HfO2 (Pca21), Zr on Hf's site next to a vacancy of O, charge +1, spin 1/2, on the O site with 3 Hf at a mean 2.10 Å, about C1 symmetry, nucleus: O with 3 Hf at 2.13 to 2.27 Å and 1 Zr at 2.16 Å, 2.16 Å from the atom with the most spin / r2SCAN on HSE06 geometries (remark: the electron may be partly the host's own; in a test radical the isotropic part was over 25% off the all-electron value) / ¹⁷O A_iso: -14.7 MHz / A_dip(¹⁷O) (A∥ = A_iso + 2A_dip): -2.27 MHz
amorphous In-Ga oxide (In:Ga = 1:5), O atom (bonded to 3 Ga; 3.12 Å from the defect) at an O vacancy holding one H (charge +1; as H on metal; the missing O was bonded to 3 Ga; nearest metals Ga at 1.5 Å, Ga at 1.9 Å, Ga at 3.4 Å, Ga at 3.6 Å and Ga at 3.6 Å) / DFT-r2SCAN (remark: such values missed their lab check; a learned potential made the glass; includes a lasting rearrangement of the glass) / oxygen-17 quadrupolar coupling C_Q: 7.14 MHz / quadrupolar asymmetry: 0.29
O vacancy with added H near the amorphous HfO2/amorphous Al2O3 interface, in the amorphous HfO2, 0.9 Å away from interface 1 / DFT-r2SCAN (remark: one site in one model; the defect moves or rebonds away from this site; a lower structure may be missing; the passivant doesn't stay bonded at the defect; includes a wider rearrangement of the stack; not checked against measurements) / energy to release H to an interstitial site 5.8 Å into amorphous HfO2, Fermi level at the VBM of amorphous HfO2: -0.36 eV / H binding energy relative to interstitial H 5.8 Å into a-HfO2, positive if bound, E_F at midgap of a-HfO2: -0.36 eV
adsorbate-free Ru(0001) surface, ordered monolayer of the sulfonic acid C10H5F17O3S (R-SO3H → RSO3* + ½ H2, R = 1H,1H,2H,2H-perfluorodecyl), 2.65 molecules per square nanometre, with 1 in the computational cell / r2SCAN+rVV10 on rev-vdW-DF2 geometries (remark: not checked against measurements) / energy change per molecule on reaction of the gas with the uncoated surface (negative if energy is released): -2.87 eV / bare-substrate work function: 5.18 eV
indium nitride (P63mc, hexagonal), B4 structure, fully relaxed (pure) shear in the (0001)[1-100] system / DFT-r2SCAN / stiffness of the softest long-wavelength acoustic mode at a shear strain of 28%: 12.5 GPa
cubic SrTiO3 (Pm-3m) doped with F on 2.08% of the O sites (1.0×10²¹ cm⁻³), without spin-orbit coupling, periodic arrangement of neutral dopant atoms, undoped bulk r2SCAN cell dimensions / LAK on r2SCAN geometries (remark: the same calculation in HSE06 missed its lab check; forms that distort the whole host were lower) / calculated band gap change of the undoped host at the same electron concentration in a jellium background: 0.090 eV / conductivity effective mass of the undoped host with an equal electron concentration in jellium: 0.772 m_e / unscreened Drude plasma energy with the dopants replaced by jellium at the same free-electron density: 1.37 eV
O at an interstitial site in amorphous InGaZnO4 formed by cooling at 270 K/ps, at a site where it rests at charge 0 as a peroxide ion, with O bonded to Zn at 2.00 Å, In at 2.09 Å, and O bonded to In at 2.12 Å, Zn at 2.27 Å, Zn at 2.32 Å / HSE06 (relaxed in HSE06) (remark: a learned potential made the glass; not checked against measurements, and a related check on crystals missed; the RPA puts such levels lower in energy; one site in one model; includes a lasting rearrangement of the glass) / transition level ε(2-/0) measured down from the CBM: 1.31 eV
Ta substituting for Co at the coincidence interface of Si-terminated CoSi2(111) with Ta-terminated WC-type TaN(0001), solute coverage 1 atom per 0.86 nm², 7:12 coincidence cell, 10.9° rotation, TaN strained -2.2% and -2.2% / DFT-PBEsol (remark: the same calculation in r2SCAN missed its lab check; an idealized interface, with no sites tried inside the TaN; the conductor would break within itself first) / solute-induced change in the work of separation per solute atom in the Rice-Wang model, solute on the CoSi2 side after fracture (negative = embrittling): 0.85 eV
Al2O3 layer on the (0001) surface of GaN, N atom (bonded to 4 Ga at 1.88 to 2.10 Å; 2.5 Å from the defect's centre; 3.6 Å into the GaN from the interface at the Ga face (0001) of GaN) at a Ga vacancy (charge -3; 6.1 Å into the GaN from the interface at the Ga face (0001) of GaN) in a stack / PBEsol ΔSCF on HSE06 geometries (remark: atoms' shifts narrowly missed their lab check; one small model of the interface; the glass has partly ordered; not converged with the cell's size) / N 1s binding energy shift referenced to the average in the interior of defect-free GaN: -1.54 eV / nitrogen 1s chemical shift excluding final-state screening, referred to the average photoemission line inside the GaN without the defect: -1.66 eV
gallium nitride, Mo_Ga defect, charge +1, spin 1, about C3v symmetry, nucleus: N with 1 Mo at 1.97 Å and 3 Ga at 1.98 to 1.99 Å, 1.97 Å from the atom with the most spin, mean of 3 alike / DD-PBE0 on HSE06 geometries / ¹⁴N Fermi contact hyperfine constant: -2.54 MHz / nitrogen-14 anisotropic hyperfine parameter (A∥ − a)/2: -0.82 MHz / e²Qq/h (¹⁴N): -0.49 MHz / local spin population from Voronoi analysis: 0.057 electrons
*CH3CH2CHC → *CH3CHCHC + *H on the Co/Si-terminated CoSi2(110) facet / RPBE//rev-vdW-DF2 / forward barrier E_a,fwd, referenced to the adsorbed reactant: 1.25 eV
aqueous cleavage of the Si-N bond of Si(SiH3)2(NH2)-NHSiH3 (a cluster model of silicon-rich nitride) by water, associative pathway in pure water, 3 extra explicit H2O / ωB97M-V/SMD//B3LYP-D4 (remark: this method missed its lab check) / G_rel of the reactant complex (RC) at 25 °C, with the infinitely separated reactants set to zero: 15.9 kJ/mol / ΔG_TS1 referenced to the separate reactants (Si–O bond making and H transfer, T = 25 °C): 77.8 kJ/mol / ΔG of the first intermediate (adduct) vs. separated reactants at 25 °C: 5.5 kJ/mol / ΔG(TS2, 2 H transfers) vs. separated reactants at 25 °C: 76.5 kJ/mol / ΔG of the second intermediate vs. separated reactants (adduct, 25 °C): 40.3 kJ/mol / Gibbs energy ΔG at 25 °C of transition state 3 (silicon–nitrogen bond cleavage accompanied by hydrogen transfer) referenced to infinitely separated reactants: 58.1 kJ/mol
Y-doped tetragonal (P42/nmc) HfO2 with Y on 6.25% of cation sites and compensating vacancies on 1.56% of O sites, in-plane cell vectors of the polar phase's (001) plane scaled by 0% biaxial strain, own orientation of lowest energy, one special quasi-random Hf30Y2O63 cell / r2SCAN+rVV10 (remark: not checked against measurements; the tetragonal cell is distorted, and is tetragonal only on average) / intermediate pseudocubic lattice parameter: 5.087 Å
In-Ga-Zn oxide (amorphous, 1:3:2 metal atomic ratio), metal with a share of the trapped electrons at an O vacancy (charge 0) / LAK ΔSCF on r2SCAN geometries (remark: not checked against measurements; a learned potential made the glass; some sites include a lasting rearrangement of the glass) / Ga 2p BE shift vs. the defect-free film's Ga mean (average of 35 Ga sites): -0.33 eV / Ga 2p binding energy minus its mean value in the defect-free film (minimum over 35 Ga sites): -0.82 eV / Ga 2p BE shift vs. the defect-free film's Ga mean (highest of 35 sites occupied by Ga): 0.27 eV / Ga 2p XPS BE shift variability between sites where the probed atom is Ga (1 SD, n = 35): 0.27 eV / Ga 2p core-level shift (CLS) averaged over the 32 sites with 3 O as bonded neighbours and referenced to the mean Ga binding energy in the defect-free film: -0.34 eV / Ga 2p core-level shift (CLS) averaged over the 3 sites with 4 O as bonded neighbours and referenced to the mean Ga binding energy in the defect-free film: -0.23 eV
adsorbate-free Ir(111) surface, ordered monolayer of the amine C12H27N (R-NH2 → RNH2*, R = dodecyl), 5.24 molecules per square nanometre, with 1 in the computational cell / optB88-vdW on rev-vdW-DF2 geometries (remark: not checked against measurements; noisy by about 0.05 eV) / bare-substrate work function: 5.77 eV
ruthenium aluminide (Pm-3m, cubic), Re impurity, chemical-potential range limited by precipitation of the pure elements or by vacancies forming spontaneously, without other compounds as competing phases / DFT-r2SCAN (remark: this method missed its lab check; this route is in doubt) / activation energy for Ru-vacancy-mediated diffusion at equilibrium under Ru-rich conditions, referenced to the most stable site: 5.62 eV / Ru-rich equilibrium activation enthalpy of diffusion via V_Al, with its most stable site as the zero of energy: 7.14 eV / Al-rich equilibrium activation enthalpy of diffusion via V_Ru, with its most stable site as the zero of energy: 2.42 eV / activation energy for Al-vacancy-mediated diffusion at equilibrium under Al-rich conditions, referenced to the most stable site: 9.63 eV